Simulation summary

When a surface Hf atom (bonded to 6 O, and to N of the adsorbate; 1.5 Å below the adsorbate-free surface's top heavy atom) beside the adsorbed product of the step O-H* + O-Zr(NMe2)3* → (O)2Zr(NMe2)2* + HNMe2 (earlier: Zr(NMe2)4 binds at O-H and loses NMe2 as HNMe2) on hydroxyl-covered monoclinic HfO<sub>2</sub>(-111) with OH densities of 2.3 nm⁻² (terminal) and 2.3 nm⁻² (bridging) (coverage 0.76 per nm²) is calculated with r²SCAN ΔSCF on r²SCAN+rVV10 geometries (remark: its lab check passed, but had no case like this; the product may have lower forms; less sure for a transition metal in a compound), the core-level Hf 4f7/2 binding-energy shift (relative to the substrate's own line) is -0.08 eV, the initial-state part of the Hf 4f7/2 shift (relative to the substrate's own line) is -0.07 eV and the final-state (screening) part of the Hf 4f7/2 shift (relative to the substrate's own line) is -0.01 eV.